Simulation summary

- HgSbF6 (P42/mcm): r²SCAN shifted to the HSE06 gap coefficient of direct absorption for 589 nm light 13 per μm
- CrO15P5 (P2_1/m): r²SCAN+U+rVV10 shifted to the HSE06 gap coefficient of direct absorption for 589 nm light 10 per μm
- CuRbTe3U (Cmcm): r²SCAN+rVV10 shifted to the HSE06 gap coefficient of direct absorption for 589 nm light 4.8 per μm
- Na2O6RhSc2 (C2/m): r²SCAN shifted to the HSE06 gap coefficient of direct absorption for 589 nm light 14 per μm
- Cs2Cu2F7 (C2/m): r²SCAN shifted to the HSE06 gap coefficient of direct absorption for 589 nm light 7.6 per μm
- Br2Cl4Rb2Ru (I4/mmm): r²SCAN+rVV10 shifted to the HSE06 gap coefficient of direct absorption for 589 nm light 0.58 per μm
- SnSiTe3 (C2/m): r²SCAN+rVV10 shifted to the HSE06 gap coefficient of direct absorption for 589 nm light 22 per μm
- Ba2Mn2TiSi2O9(PO4) (P-1): r²SCAN+U shifted to the HSE06 gap coefficient of direct absorption for 589 nm light 7.5 per μm
- C19H20INO3 (P1): r²SCAN+rVV10 shifted to the HSE06 gap coefficient of direct absorption for 589 nm light 24 per μm
- ClHgTe (C2/m): r²SCAN+rVV10 shifted to the HSE06 gap coefficient of direct absorption for 589 nm light 5.7 per μm
- molybdenum dioxydibromide (MoO2Br2) (Pmm2): r²SCAN+rVV10 shifted to the HSE06 gap coefficient of direct absorption for 589 nm light 21 per μm
- NiPS4 (P-1): r²SCAN+rVV10 shifted to the HSE06 gap coefficient of direct absorption for 589 nm light 30 per μm
- CaFe3Si2O8(OH) (P21/c): r²SCAN+U shifted to the HSE06 gap coefficient of direct absorption for 589 nm light 2.5 per μm
- Rb2Na2BaF7 (C2/m): r²SCAN shifted to the HSE06 gap coefficient of direct absorption for 589 nm light 25 per μm
- Cl8H2KRh (P-1): r²SCAN+rVV10 shifted to the HSE06 gap coefficient of direct absorption for 589 nm light 11 per μm, ideal solar cell efficiency η (thickness L = 0.5 μm, direct absorption) 24.2 %
- AgCsKSb (P2_1/m): r²SCAN+rVV10 shifted to the HSE06 gap coefficient of direct absorption for 589 nm light 4.8 per μm
- AgBr6IRb (Imm2): r²SCAN+rVV10 shifted to the HSE06 gap coefficient of direct absorption for 589 nm light 5.6 per μm, ideal solar cell efficiency η (thickness L = 0.5 μm, direct absorption) 20.1 %
- K2PbTe4Zr (P2/m): r²SCAN+rVV10 shifted to the HSE06 gap coefficient of direct absorption for 589 nm light 45 per μm
- K2MoO6U (I4/mmm): r²SCAN+U shifted to the HSE06 gap coefficient of direct absorption for 589 nm light 18 per μm
- Cs2H4Hg2Pd (I4/mmm): r²SCAN shifted to the HSE06 gap coefficient of direct absorption for 589 nm light 31 per μm
- C16H8F2N2O2 (P21/c): r²SCAN+rVV10 shifted to the HSE06 gap coefficient of direct absorption for 589 nm light 0.42 per μm
- Na2CaRuCl8 (P2/m): r²SCAN+rVV10 shifted to the HSE06 gap coefficient of direct absorption for 589 nm light 10 per μm
- AgBiO5Se (C2/c): r²SCAN shifted to the HSE06 gap+SOC coefficient of direct absorption for 589 nm light 9.4 per μm
- Ag5Ca2F12 (P-1): r²SCAN shifted to the HSE06 gap coefficient of direct absorption for 589 nm light 30 per μm
- C12H8AgN3O5 (P-1): r²SCAN+rVV10 shifted to the HSE06 gap coefficient of direct absorption for 589 nm light 31 per μm
- Cs2Te5 (Cmcm): r²SCAN+rVV10 shifted to the HSE06 gap coefficient of direct absorption for 589 nm light 25 per μm
- AgCaO6Se2 (C2/c): r²SCAN shifted to the HSE06 gap coefficient of direct absorption for 589 nm light 22 per μm, ideal solar cell efficiency η (thickness L = 0.5 μm, direct absorption) 14.2 %
- O6Ra2RuYb (Fm-3m): r²SCAN shifted to the HSE06 gap coefficient of direct absorption for 589 nm light 0.00 per μm, ideal solar cell efficiency η (thickness L = 0.5 μm, direct absorption) 16.3 %
- Cl6CoRbSe (P1): r²SCAN+U+rVV10 shifted to the HSE06 gap coefficient of direct absorption for 589 nm light 7.8 per μm
- AtBr5K2 (P-1): r²SCAN shifted to the HSE06 gap+SOC coefficient of direct absorption for 589 nm light 22 per μm
- double perovskite CaO6OsSr2: r²SCAN shifted to the HSE06 gap coefficient of direct absorption for 589 nm light 16 per μm
- S5Sr2Te2 (P-1): r²SCAN+rVV10 shifted to the HSE06 gap coefficient of direct absorption for 589 nm light 29 per μm